{"compound": "Sr3Zn7Ga4", "space_group": "C2/m", "method": "DFT (r2SCAN)", "average Bader charge of Sr [e]": 1.32, "average Bader charge of Zn [e]": -0.26, "average Bader charge of Ga [e]": -0.53}
{"compound": "GdNbO4", "space_group": "I41/a", "method": "DFT (r2SCAN)", "conduction-band effective mass [m_e]": 3.80}
{"compound": "tetragonal Ni6SbV", "space_group": "P4/mmm, #123", "method": "DFT (r2SCAN)", "computed electronic band gap Eg with SOC included [eV]": 0.00}
{"compound": "tetragonal Ca2Ge4Pd3Pt", "space_group": "P-4m2, #115", "method": "DFT (r2SCAN)", "remark": "metallic, and in good metals electrons carry most of the heat", "Pugh's ductility index (B/G)": 4.18, "speed of sound (longitudinal) [km/s]": 4.15, "vt [km/s]": 1.77, "average speed of sound [km/s]": 2.00, "θ_Debye [K]": 224, "minimum lattice thermal conductivity [W m-1 K-1]": 0.60}
{"compound": "trigonal Cl6MgRbTl", "space_group": "P312, #149", "method": "r2SCAN+rVV10", "electric field gradient Vzz at Mg [×10²¹ V/m²]": -0.062, "magnesium electric field gradient (EFG) asymmetry parameter": 0.00, "magnitude of the Mg quadrupole coupling constant [MHz]": 0.298, "Mg NQR frequency ν_NQR (highest line) [MHz]": 0.089, "electric field gradient Vzz at Cl [×10²¹ V/m²]": 11.3, "chlorine electric field gradient (EFG) asymmetry parameter": 0.68}
{"compound": "NiGa(BO3)2", "space_group": "P-1", "method": "r2SCAN+U", "mean atomic volume [Å^3/atom]": 8.5}
{"compound": "tetragonal CdIn2Se4", "space_group": "I-42m, #121", "method": "r2SCAN+rVV10", "ΔHf [eV/atom]": -0.71}
{"compound": "monoclinic Br6CaU", "space_group": "C2/c, #15", "method": "r2SCAN+rVV10", "net spin moment [Bohr magnetons per atom]": 0.25}
{"compound": "triclinic BrClI", "space_group": "P1, #1", "method": "r2SCAN+rVV10", "convex hull distance ΔE_hull [meV/atom]": 15, "cohesive energy [eV/atom]": 1.59, "density [g/cc]": 3.70, "formation enthalpy with spin-orbit coupling [eV/atom]": -0.179}
{"compound": "TiFeRh6", "space_group": "P4/mmm", "method": "DFT (r2SCAN)", "ħω_p [eV]": 4.30, "square root of the mean-square Fermi velocity [×10⁵ m/s]": 3.57, "ρλ [×10⁻¹⁶ Ω m²]": 10.5, "minimum plasma frequency [eV]": 4.17, "largest principal value of ωp [eV]": 4.55, "resistivity × MFP along the best axis [×10⁻¹⁶ Ω m²]": 9.60}
{"compound": "tetragonal Ir4RuTi5", "space_group": "P4/mmm, #123", "method": "DFT (r2SCAN)", "ε2^inter(3 eV)": 26, "ε2^inter(5 eV)": 14}
{"compound": "monoclinic Ag6Ba2InMg", "space_group": "C2/m, #12", "method": "DFT (r2SCAN)", "R at λ = 450 nm [%]": 64, "R at λ = 550 nm [%]": 71, "R at λ = 633 nm [%]": 71, "R at λ = 650 nm [%]": 70}
{"compound": "monoclinic CsCu2F8Ge", "space_group": "C2/m, #12", "method": "DFT (r2SCAN)", "Cu atomic magnetic moment μ(Cu) [Bohr magnetons]": 0.41}
{"compound": "orthorhombic Cu2Lu2O5", "space_group": "Pna21, #33", "method": "DFT (r2SCAN)", "net spin moment [Bohr magnetons per atom]": 0.00}
{"compound": "tetragonal B2Fe2Y", "space_group": "I4/mmm, #139", "method": "DFT (r2SCAN)", "distance between the nearest iron and boron atoms [angstrom]": 2.08, "distance between the nearest yttrium and boron atoms [angstrom]": 2.78}
{"compound": "hexagonal BLiPt3", "space_group": "P-62m, #189", "method": "DFT (r2SCAN)", "density of states at the Fermi energy including spin-orbit interaction [per eV per atom]": 0.32, "cohesive energy Ec including the spin-orbit interaction [eV/atom]": 5.17}